HISS run on Cd2Si2As3P (C2) (remark: doubtful: it includes the strain energy of another functional's geometry) finished: excess enthalpy over a mechanical mixture of I-42d CdSiP2 and I-42d CdSiAs2 = 3.372 meV atom⁻¹